formula, symmetry, system, functional, remark, result
clean TiN(100) surface after uptake of 11.2 O atoms/nm², -, surface unit cell of 0.71 nm², r²SCAN+rVV10, "a rebuilt layer, which a real surface needn't reach; from a provisional projection; the slab may be too thin", "average O–Ti ICOHP of added O bonded to 2 Ti -6.08 eV; ⟨ICOBI⟩(O–Ti), added O, CN_Ti = 2 0.96"
the reaction CHCHCHCHCCHC* → CCHCHCHCCHC* + H* on Ru(10-11), -, -, optB88-vdW//rev-vdW-DF2, the same calculation in rev-vdW-DF2 missed its lab check, energy barrier for the surface reaction from the adsorbed initial state 0.32 eV
w-AlN:Gd with Gd at 33.3% of cation sites, -, "(0001) film, εxx = εyy = 0%, single SQS cell (Al32Gd16N48)", DFT (LDA), the same calculation in r2SCAN+rVV10 missed its lab check, kt² 12.2 %
oxygen interstitial near the heterointerface of an amorphous SiO2 film on amorphous InGaZnO4, -, "inside the amorphous InGaZnO4 film, 3.0 Å off interface 2, +1 state bonded to 1 indium and 1 oxygen, -2 state bonded to 3 indium", DFT-r2SCAN, one site in one model; the glass itself may hold the carrier; includes a wider rearrangement of the stack; the same calculation in HSE06 missed its lab check, Fermi level above the amorphous InGaZnO4 VBM at which charge states +1 and 0 have equal formation energy 0.48 eV
gaseous InH2(NEtMe), -, name: (ethylmethylamido)dihydridoindium, ωB97X-D3(BJ), -, Hirshfeld charge on In 0.48 e; Hirshfeld atomic charge of each terminal H bound to the In centre -0.14 e; net charge on the NEtMe moiety from Hirshfeld population analysis -0.20 e
"Mo(110), with half a layer of O in threefold hollows (2×1)", -, "Cl atom (in BCl2; bonded to B) of reacted BCl3 (split into BCl2 (on Mo and O) and Cl (on Mo)), coverage 0.89 per nm²", RPBE ΔSCF on r²SCAN+rVV10 geometries, not checked against measurements; other products may be lower, Cl 2p3/2 binding energy plus the adsorbate-free surface's work function minus the 2p3/2 binding energy of Cl bonded to B in gaseous BCl3 -1.55 eV
Cu (copper), "Fm-3m, no. 225", "pair of substitutional fluorine (replacing copper) and interstitial oxygen atoms, 108-site cell, 2.48 Å separation, no common host neighbours, O with 5 Cu neighbours", DFT-r2SCAN, -, change in total relaxation volume on association of the two defects -1.2 Å³; max. displacement of a matrix atom 0.15 Å; partial charge on fluorine from Bader analysis -0.74 e; shortest fluorine-copper distance 2.14 Å; offset Δr(F) from the lattice site 0.80 Å; partial charge on oxygen from Bader analysis -1.08 e
Ni(PF3)3(ads) → Ni(PF3)2(ads) + PF3(ads) on mixed-terminated (Ni/Si) NiSi(111), -, -, RPBE//rev-vdW-DF2, an earlier saddle may be higher, energy barrier for the surface reaction from the adsorbed initial state 0.71 eV
amorphous oxide with a metal composition of In:Ga:Zn = 2:1:2, -, "Zn atom (with a share of the trapped electrons; neighbours O at 1.94, 1.98 and 2.21 Å; nearest metal In at 2.71 Å; 4.77 Å from the defect) at interstitial H (charge -1; as a hydroxyl; nearest metals In at 2.6 Å, Zn at 2.7 Å, In at 2.7 Å, In at 2.7 Å and In at 2.8 Å)", HSE06 on r²SCAN geometries, "such values missed their lab check; a learned potential made the glass; it may ionize in a larger cell; metals trap two of the electrons, and in HSE06 such forms are almost never as stable as charge +1; includes a lasting rearrangement of the glass", ⁶⁷Zn quadrupole coupling constant (C_Q) -24.4 MHz; electric field gradient asymmetry parameter 0.59
CoCl2(10-14) slab, -, "reaction CoH* + Cl* → Co vacancy + CoHCl(g) at a top Co atom (originally bonded to 5 Cl), surface unit cell of 1.49 nm²", r²SCAN+rVV10, not checked against measurements; a structure isn't fully relaxed; another spin state is close in energy, etch product desorption energy 2.73 eV
5-layer stack of WS2 in AbA CaC AbA CaC AcA stacking, -, "atomic planes listed from the bottom, A/B/C for anions and a/b/c for cations", DFT (LDA), not checked against measurements, valence-band maximum (VBM) vs. vacuum above the slab -5.240 eV; conduction band minimum relative to the top vacuum level -4.294 eV
gaseous Se(NMe2)2, -, name: bis(dimethylamido)selenium, PBE0-D3(BJ)//ωB97X-D3(BJ), not checked against measurements, IE_v 7.77 eV; adiabatic ionization energy 7.08 eV
gas-phase dissociation Mo(EtCp)2H2⁻ → Mo(EtCp)H2 + EtCp⁻, -, -, ωB97M-V//ωB97X-D3(BJ), not checked against measurements; the ion is at best metastable, reaction energy for dissociation at 0 K 2.74 eV
Si(111) covered by 1 ML H (one per top Si atom), -, "etch step (*Si)GeH2(OH) + HF(g) → *SiH + GeH2F(OH)(g) (HF breaking the last Ge-Si back bond), surface unit cell of 1.15 nm²", r²SCAN+rVV10, not checked against measurements, "pre-reaction adsorption energy, negative for a bound state -0.56 eV; energy of reaction between the separated reactants and the separated products -0.28 eV; energy of the adsorbed products relative to the separated reactants, before desorption -0.48 eV; product desorption energy 0.19 eV"
bimolecular gas-phase exchange GeCl4 + SiH(CH3)3 → GeHCl3 + SiCl(CH3)3, -, -, r²SCAN-D4//ωB97X-D3(BJ), not checked against measurements, heat of reaction ΔH at 298 K -55.7 kJ mol⁻¹
beta-silicon nitride, -, "chromium on the silicon site, charge +1, spin 1/2, about Cs symmetry, nucleus: Si with 4 N at 1.72 to 1.76 Å, 3.11 Å from the atom with the most spin, mean of 2 alike", PBEsol on HSE06 geometries, -, spin density integrated over the atom's Voronoi cell 0.004 electrons